{"compound": "I41/a ZrGeO4(001) on P21/m HfS3(001)", "method": "r2SCAN+rVV10 with HSE06 band edges", "barrier height for holes going from ZrGeO4 to HfS3 [eV]": -2.10, "barrier height for electrons going from HfS3 to ZrGeO4 [eV]": 1.78}
{"compound": "rhombohedral barium titanate (11-20) grown on barium stannate (110)", "method": "r2SCAN+rVV10 with HSE06 band edges", "barrier height for holes going from BaTiO3 to BaSnO3 [eV]": 0.188, "barrier height for electrons going from BaSnO3 to BaTiO3 [eV]": 1.27}
{"compound": "Ag2BaGeS4(100) grown on hexagonal cadmium sulfide (10-10)", "method": "r2SCAN+rVV10 with HSE06 band edges", "barrier height for holes going from Ag2BaGeS4 to CdS [eV]": 1.11, "barrier height for electrons going from CdS to Ag2BaGeS4 [eV]": 0.541}
{"compound": "AlInAs2(112) [zincblende (110)] grown on rhombohedral molybdenum disulfide (0001)", "method": "r2SCAN+rVV10 with HSE06 band edges", "barrier height for holes going from AlInAs2 to MoS2 [eV]": 0.290, "barrier height for electrons going from MoS2 to AlInAs2 [eV]": 0.277}
{"compound": "tetragonal germanium dioxide (100) grown on titanium dioxide (100) [P42/mnm]", "method": "r2SCAN+rVV10 with HSE06 band edges", "barrier height for holes going from GeO2 to TiO2 [eV]": -0.181, "barrier height for electrons going from TiO2 to GeO2 [eV]": 0.194}
{"compound": "gadolinium tantalate (001) grown on strontium metaantimonate (10-12)", "method": "r2SCAN+rVV10 with HSE06 band edges", "remark": "4f levels left out", "barrier height for holes going from GdTaO4 to SrSb2O6 [eV]": 0.410, "barrier height for electrons going from SrSb2O6 to GdTaO4 [eV]": 1.16}
{"compound": "Ca3GeO(121) grown on magnesium stannide (110)", "method": "r2SCAN+rVV10 with HSE06 band edges", "barrier height for holes going from Ca3GeO to Mg2Sn [eV]": 0.285, "barrier height for electrons going from Mg2Sn to Ca3GeO [eV]": 0.854}
{"compound": "sodium sulfide (110) grown on tin dioxide (110), coincidence cell 3", "method": "r2SCAN+rVV10 with HSE06 band edges", "barrier height for holes going from Na2S to SnO2 [eV]": 1.63, "barrier height for electrons going from SnO2 to Na2S [eV]": 2.36}
{"compound": "C2/m As2Te3(001) on F-43m InP(111)A, fit 3", "method": "r2SCAN+rVV10 with HSE06 band edges", "barrier height for holes going from As2Te3 to InP [eV]": 0.586, "barrier height for electrons going from InP to As2Te3 [eV]": -0.131}
{"compound": "silver zinc tin sulfide (103) grown on copper gallium diselenide (103)", "method": "r2SCAN+rVV10 with HSE06 band edges", "barrier height for holes going from Ag2ZnSnS4 to CuGaSe2 [eV]": -0.513, "barrier height for electrons going from CuGaSe2 to Ag2ZnSnS4 [eV]": -0.552}
{"compound": "zirconium disulfide (0001) grown on tungsten diselenide (0001)", "method": "r2SCAN+rVV10 with HSE06 band edges", "barrier height for holes going from ZrS2 to WSe2 [eV]": -1.60, "barrier height for electrons going from WSe2 to ZrS2 [eV]": -1.35}
{"compound": "Rb2PtS2(011) grown on magnesium silicide (110)", "method": "r2SCAN+rVV10 with HSE06 band edges", "barrier height for holes going from Rb2PtS2 to Mg2Si [eV]": -1.81, "barrier height for electrons going from Mg2Si to Rb2PtS2 [eV]": 0.0656}
{"compound": "zirconium trisulfide (001) grown on OsAl2(101)", "method": "r2SCAN+rVV10 with HSE06 band edges", "barrier height for holes going from ZrS3 to OsAl2 [eV]": -1.71, "barrier height for electrons going from OsAl2 to ZrS3 [eV]": -0.779}
{"compound": "BaCu2O2(112) grown on calcium fluoride (111)", "method": "r2SCAN+rVV10 with HSE06 band edges", "barrier height for holes going from BaCu2O2 to CaF2 [eV]": 4.95, "barrier height for electrons going from CaF2 to BaCu2O2 [eV]": -1.95}
{"compound": "cadmium chloride (0001) grown on calcium metaantimonate (10-11)", "method": "r2SCAN+rVV10 with HSE06 band edges", "barrier height for holes going from CdCl2 to CaSb2O6 [eV]": 0.248, "barrier height for electrons going from CaSb2O6 to CdCl2 [eV]": 0.305}
{"compound": "rhombohedral gallium oxide (0001) grown on indium phosphide (111)B", "method": "r2SCAN+rVV10 with HSE06 band edges", "barrier height for holes going from Ga2O3 to InP [eV]": -1.60, "barrier height for electrons going from InP to Ga2O3 [eV]": 1.65}
{"compound": "P-43m Cu3NbSe4(110) on I-42d CuInS2(110)", "method": "r2SCAN+rVV10 with HSE06 band edges", "barrier height for holes going from Cu3NbSe4 to CuInS2 [eV]": 0.242, "barrier height for electrons going from CuInS2 to Cu3NbSe4 [eV]": 1.20}
{"compound": "tin dioxide (110) grown on aluminum tantalate (010)", "method": "r2SCAN+rVV10 with HSE06 band edges", "barrier height for holes going from SnO2 to AlTaO4 [eV]": -0.979, "barrier height for electrons going from AlTaO4 to SnO2 [eV]": -3.11}
{"compound": "OsAs2(010) grown on gallium arsenide (110)", "method": "r2SCAN+rVV10 with HSE06 band edges", "barrier height for holes going from OsAs2 to GaAs [eV]": -0.683, "barrier height for electrons going from GaAs to OsAs2 [eV]": -0.735}
{"compound": "calcium titanate (001) grown on copper indium sulfide (110)", "method": "r2SCAN+rVV10 with HSE06 band edges", "barrier height for holes going from CaTiO3 to CuInS2 [eV]": -2.53, "barrier height for electrons going from CuInS2 to CaTiO3 [eV]": 0.211}
{"compound": "CaZn2P2(10-11) grown on antimony selenide (100)", "method": "r2SCAN+rVV10 with HSE06 band edges", "barrier height for holes going from CaZn2P2 to Sb2Se3 [eV]": 1.09, "barrier height for electrons going from Sb2Se3 to CaZn2P2 [eV]": 1.25}
{"compound": "P4/nmm ThOTe(001) on F-43m GaAs(100)", "method": "r2SCAN+rVV10 with HSE06 band edges", "barrier height for holes going from ThOTe to GaAs [eV]": -0.658, "barrier height for electrons going from GaAs to ThOTe [eV]": -1.42}
{"compound": "lanthanum yttrium oxide (001) grown on ScNiSb(110)", "method": "r2SCAN+rVV10 with HSE06 band edges", "barrier height for holes going from LaYO3 to ScNiSb [eV]": -3.04, "barrier height for electrons going from ScNiSb to LaYO3 [eV]": 2.95}
{"compound": "Pnnm InS(010) on P-3m1 CaI2(0001)", "method": "r2SCAN+rVV10 with HSE06 band edges", "barrier height for holes going from InS to CaI2 [eV]": 0.168, "barrier height for electrons going from CaI2 to InS [eV]": -2.22}
{"compound": "chromia(01-12) grown on magnesium sulfide (100)", "method": "r2SCAN+rVV10 with HSE06 band edges", "barrier height for holes going from Cr2O3 to MgS [eV]": -0.429, "barrier height for electrons going from MgS to Cr2O3 [eV]": 0.281}
{"compound": "In6WO12(12-3-1) grown on silver aluminum sulfide (110)", "method": "r2SCAN+rVV10 with HSE06 band edges", "barrier height for holes going from In6WO12 to AgAlS2 [eV]": -1.63, "barrier height for electrons going from AgAlS2 to In6WO12 [eV]": -1.10}
{"compound": "CaNb2O4(010) grown on RbAgO(100), coincidence cell 2", "method": "r2SCAN+rVV10 with HSE06 band edges", "barrier height for holes going from CaNb2O4 to RbAgO [eV]": 2.43, "barrier height for electrons going from RbAgO to CaNb2O4 [eV]": 1.64}
{"compound": "F-43m SiGe(110) on P-3m1 CaMg2Sb2(0001)", "method": "r2SCAN+rVV10 with HSE06 band edges", "barrier height for holes going from SiGe to CaMg2Sb2 [eV]": 0.227, "barrier height for electrons going from CaMg2Sb2 to SiGe [eV]": 0.0605}
{"compound": "HfGeTe4(010) grown on Bi2GeO5(110)", "method": "r2SCAN+rVV10 with HSE06 band edges", "barrier height for holes going from HfGeTe4 to Bi2GeO5 [eV]": 1.75, "barrier height for electrons going from Bi2GeO5 to HfGeTe4 [eV]": -1.13}
{"compound": "zinc telluride (110) grown on Cu2HgSiTe4(103), coincidence cell 3", "method": "r2SCAN+rVV10 with HSE06 band edges", "barrier height for holes going from ZnTe to Cu2HgSiTe4 [eV]": -0.476, "barrier height for electrons going from Cu2HgSiTe4 to ZnTe [eV]": 0.865}
{"compound": "Ba3Nb2O8(01-12) grown on lanthanum oxyselenide (01-11)", "method": "r2SCAN+rVV10 with HSE06 band edges", "barrier height for holes going from Ba3Nb2O8 to La2O2Se [eV]": -2.72, "barrier height for electrons going from La2O2Se to Ba3Nb2O8 [eV]": 0.213}
{"compound": "strontium nitride bromide (0001) grown on copper gallium diselenide (101)", "method": "r2SCAN+rVV10 with HSE06 band edges", "barrier height for holes going from Sr2NBr to CuGaSe2 [eV]": -0.549, "barrier height for electrons going from CuGaSe2 to Sr2NBr [eV]": 0.965}